At the DFT (PBEsol) level, CuC2N2O2 [P-1] (remark: not the ground state) shows a magnetization M of 0.1 μB/atom.

At the SCAN+rVV10 level, CdPbBaO2Cl2 [Cm] shows a cell volume per atom of 23 Å3/atom.

According to DFT (r2SCAN), AuPd4Hf [F-43m] has a mean density of states in a window of roughly ±0.2 eV centred on EF of 0.400 states/eV per atom, a direction-averaged Drude plasma frequency of 4.097 eV and a product of resistivity and electron mean free path, averaged over directions of 15.02 10⁻¹⁶ Ω m².

According to PET-OMat-S (machine-learned potential), Ag3AuSc4 [P4/mmm] has an elastic constant C44 of 41.99 GPa, a Poisson's ratio (Voigt–Reuss–Hill average) of 0.369, a longitudinal wave velocity of the polycrystalline aggregate of 3.956 km s⁻¹, a polycrystalline shear wave velocity of 1.803 km s⁻¹ and a Debye temperature derived from elastic moduli of 222.4 K.